First-principles data

## CoPaTe2 in P1
r2SCAN+rVV10 results
average volume per atom: 26.1 Å³/atom

## Y4Te2SeS4 in C2/m
r2SCAN+rVV10 results
average volume per atom: 26.5 Å³/atom

## Sr2Pd3InAs4 in P-4m2
r²SCAN results
average volume per atom: 21.2 Å³/atom

## Ta2Rh3Pt4 in C2/m
r²SCAN results
average volume per atom: 15.1 Å³/atom

## La2Co3CuGe4 in P-4m2
r²SCAN results
average volume per atom: 17.6 Å³/atom

## Pt3Cu2 in R-3m
r²SCAN results
average volume per atom: 14.0 Å³/atom

## Sr2InSnSe5 in Cmc21
r2SCAN+rVV10 results
average volume per atom: 27.5 Å³/atom

## Cu14AuGa in Amm2
r²SCAN results
average volume per atom: 12.1 Å³/atom

## CaAu2In2 in P21/m
r²SCAN results
average volume per atom: 23.5 Å³/atom

## SrPdCuZn2 in Imm2
r²SCAN results
average volume per atom: 19.3 Å³/atom

## Sr2Ni12P7 in P-6
r²SCAN results
average volume per atom: 12.7 Å³/atom

## LaSnGe2 in P4/mmm
r²SCAN results
average volume per atom: 23.8 Å³/atom

## Sr3Ni4Sb4 in I-43m
r²SCAN results
average volume per atom: 22.7 Å³/atom

## Na2TlHoI6 in R3
r2SCAN+rVV10 results
average volume per atom: 39.9 Å³/atom

## CuNiF2 in R-3m
r2SCAN+U+rVV10 results
average volume per atom: 13.8 Å³/atom

## Ca2(SO4)(OH)2 in C2/c
r²SCAN results
average volume per atom: 12.5 Å³/atom

## YCu4Al8 in I4/mmm
r²SCAN results
average volume per atom: 15.0 Å³/atom

## CsRbLi4As2 in Pmm2
r2SCAN+rVV10 results
average volume per atom: 25.6 Å³/atom

## KOsCl6 in R-3
r2SCAN+rVV10 results
average volume per atom: 24.9 Å³/atom

## Mg8ZnAl2 in Immm
r²SCAN results
average volume per atom: 20.7 Å³/atom

## Ba5Mg4Au4 in I4/m
r²SCAN results
average volume per atom: 30.8 Å³/atom

## SrCaMg2 in Fm-3m
r²SCAN results
average volume per atom: 34.1 Å³/atom

## HfCoBN in P4/nmm
r²SCAN results
average volume per atom: 9.9 Å³/atom

## La2MgPt4Sn3 in P-4m2
r²SCAN results
average volume per atom: 22.4 Å³/atom